r2SCAN gives L21 YAg₂In an elastic constant C11 of 102 GPa, an elastic constant C12 of 77.3 GPa and an elastic constant C44 of 44.9 GPa.
r2SCAN gives V₂Cr₂Al (space group R3̄m) an elastic constant C11 of 207 GPa, an elastic constant C12 of 52.0 GPa, an elastic constant C13 of 40.8 GPa, an elastic constant C33 of 210 GPa, an elastic constant C44 of 66.8 GPa and an elastic constant C14 of -1.3 GPa.
r2SCAN predicts that Ca₂Ni₁₆Zn (space group R3m) has an elastic constant C11 of 256 GPa, an elastic constant C12 of 98.2 GPa, an elastic constant C13 of 91.1 GPa, an elastic constant C33 of 286 GPa, an elastic constant C44 of 73.1 GPa and an elastic constant C14 of -3.3 GPa.
r2SCAN gives Ta2CrRu (space group P4/mmm) an elastic constant C11 of 397 GPa, an elastic constant C12 of 217 GPa, an elastic constant C13 of 152 GPa, an elastic constant C33 of 480 GPa, an elastic constant C44 of 94.6 GPa and an elastic constant C66 of 168 GPa.
r2SCAN+rVV10 gives Ba₂MgBi₂ (space group Cmc2₁) an elastic constant C11 of 62.7 GPa, an elastic constant C12 of 20.7 GPa, an elastic constant C13 of 21.8 GPa, an elastic constant C22 of 47.6 GPa, an elastic constant C23 of 21.2 GPa and an elastic constant C33 of 35.3 GPa.
r2SCAN+rVV10 gives FeC6H2O4N2·2H2O (space group P-1) an elastic constant C11 of 77.1 GPa, an elastic constant C12 of 25.9 GPa, an elastic constant C13 of 49.7 GPa, an elastic constant C22 of 31.9 GPa, an elastic constant C23 of 25.5 GPa and an elastic constant C33 of 121 GPa.
r2SCAN+U predicts that ZnNi9O10 (space group P-1) has an elastic constant C11 of 346 GPa, an elastic constant C12 of 146 GPa, an elastic constant C13 of 142 GPa, an elastic constant C22 of 349 GPa, an elastic constant C23 of 134 GPa and an elastic constant C33 of 356 GPa.
r2SCAN+rVV10 gives C₁₂H₁₂BN₈O₄PbRe (space group P1̄) an elastic constant C45 of 1.0 GPa, an elastic constant C46 of 1.6 GPa and an elastic constant C56 of -1.3 GPa.
r2SCAN+U predicts that Bi₂NiHfO₆ (space group P2₁/c) has an elastic constant C44 of 83.4 GPa, an elastic constant C55 of 74.5 GPa, an elastic constant C66 of 56.7 GPa, an elastic constant C15 of 3.3 GPa, an elastic constant C25 of 2.9 GPa and an elastic constant C35 of -1.4 GPa.
r2SCAN predicts that AgAuF₅ (space group P1̄) has an elastic constant C45 of -4.8 GPa, an elastic constant C46 of 1.6 GPa and an elastic constant C56 of 0.8 GPa.
r2SCAN+rVV10 gives BaMgS₂ (space group Pnma) an elastic constant C11 of 71.7 GPa, an elastic constant C12 of 25.1 GPa, an elastic constant C13 of 25.4 GPa, an elastic constant C22 of 101 GPa, an elastic constant C23 of 38.1 GPa and an elastic constant C33 of 81.2 GPa.
r2SCAN gives Li3BN2 (space group P21/c) an elastic constant C44 of 45.2 GPa, an elastic constant C55 of 35.0 GPa, an elastic constant C66 of 60.3 GPa, an elastic constant C15 of 25.4 GPa, an elastic constant C25 of -7.6 GPa and an elastic constant C35 of -4.2 GPa.
r2SCAN gives Ta2CuZn3 (space group P63/mmc) an elastic constant C11 of 299 GPa, an elastic constant C12 of 99.9 GPa, an elastic constant C13 of 119 GPa, an elastic constant C33 of 295 GPa and an elastic constant C44 of 90.6 GPa.
r2SCAN gives CoMn2S4 (space group Fd-3m) an elastic constant C11 of 101 GPa, an elastic constant C12 of 61.7 GPa and an elastic constant C44 of 47.6 GPa.
r2SCAN predicts that Sr₈Mg₂Ga (space group C2/m) has an elastic constant C46 of 2.9 GPa.
r2SCAN predicts that FeCo₆ (space group C2/m) has an elastic constant C11 of 402 GPa, an elastic constant C12 of 78.8 GPa, an elastic constant C13 of 135 GPa, an elastic constant C22 of 381 GPa, an elastic constant C23 of 151 GPa and an elastic constant C33 of 327 GPa.
r2SCAN predicts that DyZnAl (space group P63/mmc) has an elastic constant C11 of 175 GPa, an elastic constant C12 of 39.1 GPa, an elastic constant C13 of 47.7 GPa, an elastic constant C33 of 97.4 GPa and an elastic constant C44 of 69.8 GPa.
r2SCAN gives VRuB₂ (space group Pmc2₁) an elastic constant C11 of 501 GPa, an elastic constant C12 of 165 GPa, an elastic constant C13 of 195 GPa, an elastic constant C22 of 408 GPa, an elastic constant C23 of 234 GPa and an elastic constant C33 of 424 GPa.
r2SCAN+U predicts that V₂O₂(AsO₄) (space group P2₁2₁2₁) has an elastic constant C11 of 214 GPa, an elastic constant C12 of 100 GPa, an elastic constant C13 of 78.3 GPa, an elastic constant C22 of 213 GPa, an elastic constant C23 of 76.0 GPa and an elastic constant C33 of 196 GPa.
r2SCAN gives Y₂CuSi (space group Amm2) an elastic constant C11 of 141 GPa, an elastic constant C12 of 54.6 GPa, an elastic constant C13 of 50.9 GPa, an elastic constant C22 of 127 GPa, an elastic constant C23 of 47.0 GPa and an elastic constant C33 of 126 GPa.
r2SCAN+U predicts that Mn3Ga2O8 (space group C2/m) has an elastic constant C46 of -12.3 GPa.
r2SCAN gives TiAu₄Zn₃ (space group P4/mmm) an elastic constant C11 of 200 GPa, an elastic constant C12 of 80.5 GPa, an elastic constant C13 of 135 GPa, an elastic constant C33 of 141 GPa, an elastic constant C44 of 51.9 GPa and an elastic constant C66 of 7.9 GPa.
r2SCAN gives AgRuSbO₆ (space group C2/c) an elastic constant C46 of 4.5 GPa.
r2SCAN gives SrZrN₂ (space group P4/nmm) an elastic constant C11 of 151 GPa, an elastic constant C12 of 126 GPa, an elastic constant C13 of 80.8 GPa, an elastic constant C33 of 170 GPa, an elastic constant C44 of 50.9 GPa and an elastic constant C66 of 100 GPa.